Compound & Case & Theory & Remark & Change of theoretical tensile strength versus perfect crystal, same pulling direction, smallest cell [%] \\
\hline
the (112)[1-10] symmetric tilt grain boundary in C11b MoSi2 & pulled along its normal at 0 K with the lateral lattice held, 42-site bicrystal 4.5 Å across at its narrowest with boundaries 14 Å apart & r2SCAN meta-GGA & not checked against measurements & -36.2 \\